Computed values

hexagonal Nb1 S2 Se2 W1 (P$\bar{6}$m2), external pressure of 2 GPa / LDA / electronic DOS in a window of about ±0.2 eV centered on the Fermi energy: 0.495 states/eV per atom
orthorhombic tungsten molybdenum oxide W$_2$MoO$_9$ (Cmmm), +1.12% shear, axes [001] and [100] / PET-MAD-S 1.6 (machine-learned potential) / E$_{strain}$: 0.359 meV atom⁻¹ / τ: 0.686 GPa